Task: estimate the r2SCAN on HSE06 geometries result for a N_C-S_C pair in cubic diamond (C) (charge 0, spin 1/2, about Cs symmetry, nucleus: C with 4 C at 1.51 to 1.55 Å, 3.95 Å from the atom with the most spin) (remark: this charge is never the stable one; in a test radical the isotropic part was over 25% off the all-electron value).
Answer: A_iso(¹³C) 36.8 MHz and dipolar part of the ¹³C hyperfine interaction, (A∥ − A_iso)/2 1.04 MHz

Q: What does DD-PBE0 on HSE06 geometries give for Mg on Si's site next to O on C's site in 4H-SiC in P63mc (4H polytype, charge +1, spin 1/2, on the hexagonal site of C and the quasi-cubic site of Si, about C1 symmetry, nucleus: C with 4 Si at 1.88 to 1.90 Å, 2.89 Å from the atom with the most spin, the higher in isotropic coupling's size of 2 such)?
A: The A_iso(¹³C) is 12.1 MHz, the dipolar part of the ¹³C hyperfine interaction, (A∥ − A_iso)/2 is 6.61 MHz and the Voronoi spin population of the atom is 0.059 electrons.